Relaxed structures from a DFT study of these cases:
- the Co-Cl pair (Co on Cu's site and Cl on Cu's site) in Cu (Fm-3m); 108-site supercell
- Co on Cu's site in Cu (Fm-3m); 108-site supercell
- Cl on Cu's site in Cu (Fm-3m); 108-site supercell

They can include metastable forms, forms that only their symmetry keeps from distorting, and reference structures, such as a clean host or a free molecule. Many lattices were held, and may come from another functional. Learned potentials proposed many of the starting structures, and made any amorphous part.

A supercell with Co in place of Cu and Cl in place of Cu (1 Cl, 1 Co and 106 Cu atoms, net moment 1.9 μB), relaxed in r2SCAN:
108
Lattice="0 0 10.7158 10.7158 0 0 0 10.7158 0" pbc="T T T"
Cu 3.57 0.007 0
Co 7.112 0.04 0
Cu 0.065 0.055 0
Cu 1.809 1.81 0
Cu 5.33 1.812 0
Cu 8.952 1.822 0
Cu 0.021 3.58 0
Cu 3.567 3.576 0
Cu 7.135 3.576 0
Cu 1.809 5.336 0
Cu 5.333 5.336 0
Cu 8.937 5.345 0
Cu 0.056 7.089 0
Cu 3.564 7.125 0
Cu 7.087 7.068 0
Cu 1.795 8.926 0
Cu 5.321 8.907 0
Cl 8.748 9.047 0
Cu 1.795 0.007 1.794
Cu 5.345 0.009 1.78
Cu 0.017 1.803 1.796
Cu 3.566 1.795 1.795
Cu 7.136 1.802 1.782
Cu 1.792 3.576 1.798
Cu 5.347 3.577 1.795
Cu 8.934 3.576 1.798
Cu 0.011 5.349 1.795
Cu 7.137 5.346 1.797
Cu 3.567 5.352 1.799
Cu 1.794 7.136 1.795
Cu 5.34 7.126 1.798
Cu 8.937 7.081 1.842
Cu 0.06 8.925 1.837
Cu 3.569 8.926 1.797
Cu 8.945 0.077 1.862
Cu 7.068 8.917 1.868
Cu 0.011 0.007 3.585
Cu 3.571 0.01 3.574
Cu 7.133 0.013 3.578
Cu 1.792 1.793 3.581
Cu 5.351 1.791 3.572
Cu 8.928 1.812 3.595
Cu 0.009 3.574 3.581
Cu 3.571 3.572 3.581
Cu 7.134 3.572 3.575
Cu 8.931 5.335 3.596
Cu 1.789 5.355 3.581
Cu 5.349 5.351 3.582
Cu 0.006 7.14 3.582
Cu 3.569 7.136 3.581
Cu 7.137 7.132 3.587
Cu 1.809 8.931 3.595
Cu 5.333 8.932 3.595
Cu 8.933 8.929 3.589
Cu 1.793 0.009 5.358
Cu 5.351 0.011 5.358
Cu 8.928 0.012 5.358
Cu 0.007 1.792 5.358
Cu 3.575 1.792 5.358
Cu 7.133 1.793 5.358
Cu 1.794 3.573 5.358
Cu 5.35 3.568 5.358
Cu 8.927 3.571 5.358
Cu 0.007 5.355 5.358
Cu 3.57 5.351 5.358
Cu 7.135 5.35 5.358
Cu 1.789 7.138 5.358
Cu 5.351 7.137 5.358
Cu 8.93 7.134 5.358
Cu 0.01 8.931 5.358
Cu 3.574 8.934 5.358
Cu 7.134 8.933 5.358
Cu 0.011 0.007 7.131
Cu 3.571 0.01 7.142
Cu 7.133 0.013 7.137
Cu 1.792 1.793 7.135
Cu 5.351 1.791 7.144
Cu 8.928 1.812 7.121
Cu 0.009 3.574 7.135
Cu 3.571 3.572 7.135
Cu 7.134 3.572 7.141
Cu 8.931 5.335 7.119
Cu 1.789 5.355 7.135
Cu 5.349 5.351 7.134
Cu 0.006 7.14 7.133
Cu 3.569 7.136 7.135
Cu 7.137 7.132 7.129
Cu 1.809 8.931 7.121
Cu 5.333 8.932 7.121
Cu 8.933 8.929 7.127
Cu 7.068 8.917 8.848
Cu 1.795 0.007 8.921
Cu 5.345 0.009 8.936
Cu 8.945 0.077 8.854
Cu 0.017 1.803 8.92
Cu 3.566 1.795 8.921
Cu 7.136 1.802 8.934
Cu 1.792 3.576 8.918
Cu 5.347 3.577 8.921
Cu 8.934 3.576 8.918
Cu 0.011 5.349 8.921
Cu 7.137 5.346 8.919
Cu 3.567 5.352 8.917
Cu 1.794 7.136 8.921
Cu 5.34 7.126 8.918
Cu 8.937 7.081 8.874
Cu 0.06 8.925 8.879
Cu 3.569 8.926 8.919

A supercell with Co in place of Cu and Cl in place of Cu (1 Cl, 1 Co and 106 Cu atoms, net moment 2 μB), relaxed in r2SCAN:
108
Lattice="0 0 10.7158 10.7158 0 0 0 10.7158 0" pbc="T T T"
Cl 3.562 0 0
Co 7.163 0 0
Cu 10.691 0 0
Cu 1.722 1.85 0
Cu 8.931 1.799 0
Cu 5.419 1.857 0
Cu 3.571 3.593 0
Cu 7.169 3.595 0
Cu 10.695 3.596 0
Cu 1.775 5.358 0
Cu 5.37 5.358 0
Cu 8.932 5.358 0
Cu 3.571 7.123 0
Cu 7.169 7.121 0
Cu 10.695 7.12 0
Cu 1.722 8.866 0
Cu 5.419 8.859 0
Cu 8.931 8.916 0
Cu 1.722 0 1.85
Cu 8.931 0 1.799
Cu 7.154 1.798 1.798
Cu 10.706 1.796 1.796
Cu 1.777 3.585 1.796
Cu 5.366 3.587 1.797
Cu 8.931 3.579 1.796
Cu 3.572 5.358 1.798
Cu 7.151 5.358 1.795
Cu 10.71 5.358 1.795
Cu 1.777 7.131 1.796
Cu 5.366 7.128 1.797
Cu 8.931 7.137 1.796
Cu 7.154 8.918 1.798
Cu 10.706 8.92 1.796
Cu 5.419 0 1.857
Cu 3.571 1.852 1.852
Cu 3.571 8.864 1.852
Cu 3.571 0 3.593
Cu 7.169 0 3.595
Cu 10.695 0 3.596
Cu 1.777 1.796 3.585
Cu 5.366 1.797 3.587
Cu 8.931 1.796 3.579
Cu 3.572 3.596 3.596
Cu 7.151 3.579 3.579
Cu 10.71 3.578 3.578
Cu 1.777 5.358 3.579
Cu 5.368 5.358 3.58
Cu 8.931 5.358 3.58
Cu 3.572 7.12 3.596
Cu 7.151 7.137 3.579
Cu 10.71 7.138 3.578
Cu 1.777 8.92 3.585
Cu 5.366 8.919 3.587
Cu 8.931 8.92 3.579
Cu 1.775 0 5.358
Cu 5.37 0 5.358
Cu 8.932 0 5.358
Cu 3.572 1.798 5.358
Cu 7.151 1.795 5.358
Cu 10.71 1.795 5.358
Cu 1.777 3.579 5.358
Cu 5.368 3.58 5.358
Cu 8.931 3.58 5.358
Cu 3.572 5.358 5.358
Cu 7.153 5.358 5.358
Cu 10.708 5.358 5.358
Cu 1.777 7.137 5.358
Cu 5.368 7.136 5.358
Cu 8.931 7.136 5.358
Cu 3.572 8.918 5.358
Cu 7.151 8.92 5.358
Cu 10.71 8.92 5.358
Cu 3.571 0 7.123
Cu 7.169 0 7.121
Cu 10.695 0 7.12
Cu 1.777 1.796 7.131
Cu 5.366 1.797 7.128
Cu 8.931 1.796 7.137
Cu 3.572 3.596 7.12
Cu 7.151 3.579 7.137
Cu 10.71 3.578 7.138
Cu 1.777 5.358 7.137
Cu 5.368 5.358 7.136
Cu 8.931 5.358 7.136
Cu 3.572 7.12 7.12
Cu 7.151 7.137 7.137
Cu 10.71 7.138 7.138
Cu 1.777 8.92 7.131
Cu 5.366 8.919 7.128
Cu 8.931 8.92 7.137
Cu 1.722 0 8.866
Cu 5.419 0 8.859
Cu 8.931 0 8.916
Cu 7.154 1.798 8.918
Cu 10.706 1.796 8.92
Cu 3.571 1.852 8.864
Cu 1.777 3.585 8.92
Cu 5.366 3.587 8.919
Cu 8.931 3.579 8.92
Cu 3.572 5.358 8.918
Cu 7.151 5.358 8.92
Cu 10.71 5.358 8.92
Cu 1.777 7.131 8.92
Cu 5.366 7.128 8.919
Cu 8.931 7.137 8.92
Cu 3.571 8.864 8.864
Cu 7.154 8.918 8.918
Cu 10.706 8.92 8.92

A supercell with Co in place of Cu and Cl in place of Cu (1 Cl, 1 Co and 106 Cu atoms, net moment 2 μB), relaxed in r2SCAN:
108
Lattice="0 0 10.7158 10.7158 0 0 0 10.7158 0" pbc="T T T"
Cu 1.81 1.786 0.024
Cu 5.333 1.789 0.024
Cu 8.932 1.788 0.017
Cu 0.01 3.582 0.013
Cu 3.571 3.582 0.008
Cu 7.135 3.58 0.012
Cu 1.792 5.364 0.007
Cu 5.352 5.364 0.007
Cu 8.93 5.382 0.024
Cu 0.01 7.143 0.008
Cu 3.571 7.143 0.008
Cu 7.134 7.146 0.008
Cu 1.792 8.924 0.007
Cu 5.351 8.923 0.006
Cu 8.932 8.905 0.024
Cu 0.008 10.707 0.012
Cu 3.574 10.706 0.008
Co 7.14 10.712 0.009
Cu 0.014 1.787 1.786
Cu 3.57 1.787 1.788
Cu 7.132 1.789 1.788
Cu 1.793 3.582 1.786
Cu 5.351 3.582 1.787
Cu 8.931 3.586 1.786
Cu 0.01 5.365 1.786
Cu 3.571 5.366 1.786
Cu 7.134 5.365 1.786
Cu 1.794 7.143 1.786
Cu 5.349 7.143 1.787
Cu 8.931 7.142 1.788
Cu 0.01 8.923 1.787
Cu 3.571 8.921 1.787
Cu 7.133 8.921 1.789
Cu 1.793 10.706 1.786
Cu 5.349 10.705 1.789
Cu 8.933 10.704 1.788
Cu 1.809 1.786 3.549
Cu 8.93 5.381 3.549
Cu 5.334 1.787 3.55
Cu 8.931 1.787 3.553
Cu 0.009 3.581 3.56
Cu 3.572 3.581 3.565
Cu 7.135 3.582 3.561
Cu 1.792 5.364 3.566
Cu 5.351 5.364 3.566
Cu 0.009 7.144 3.565
Cu 3.571 7.143 3.564
Cu 7.134 7.143 3.566
Cu 1.792 8.923 3.566
Cu 5.351 8.923 3.567
Cu 8.931 8.905 3.55
Cu 0.01 10.707 3.561
Cu 3.571 10.706 3.566
Cu 7.136 10.707 3.558
Cu 0.066 1.787 5.293
Cu 3.571 1.785 5.346
Cu 7.08 1.785 5.293
Cu 1.799 3.581 5.349
Cu 5.344 3.581 5.349
Cu 8.931 3.638 5.293
Cu 0.009 5.371 5.349
Cu 3.571 5.364 5.349
Cu 7.134 5.37 5.349
Cu 1.792 7.143 5.349
Cu 5.35 7.143 5.348
Cu 8.929 7.143 5.346
Cu 0.009 8.916 5.349
Cu 3.571 8.922 5.348
Cu 7.134 8.918 5.349
Cu 1.798 10.706 5.349
Cu 5.346 10.706 5.349
Cu 8.929 10.652 5.293
Cu 1.806 1.786 7.143
Cu 5.335 1.787 7.142
Cl 8.929 1.785 7.134
Cu 0.064 3.635 7.144
Cu 3.571 3.584 7.144
Cu 7.079 3.637 7.143
Cu 1.809 5.381 7.144
Cu 5.333 5.381 7.144
Cu 8.93 5.378 7.143
Cu 0.012 7.143 7.144
Cu 3.571 7.143 7.144
Cu 7.131 7.143 7.143
Cu 1.809 8.905 7.144
Cu 5.333 8.905 7.143
Cu 8.931 8.907 7.142
Cu 7.077 10.649 7.148
Cu 0.065 10.651 7.143
Cu 3.571 10.703 7.143
Cu 3.571 1.787 8.941
Cu 1.799 3.581 8.939
Cu 5.344 3.583 8.938
Cu 0.009 5.371 8.939
Cu 3.571 5.364 8.94
Cu 7.135 5.371 8.939
Cu 1.792 7.143 8.94
Cu 5.35 7.142 8.939
Cu 8.931 7.143 8.941
Cu 0.011 8.916 8.938
Cu 3.571 8.922 8.939
Cu 7.136 8.913 8.938
Cu 1.799 10.707 8.939
Cu 5.342 10.708 8.938
Cu 0.067 1.788 8.995
Cu 7.079 1.793 8.987
Cu 8.932 3.639 8.995
Cu 8.936 10.651 8.987
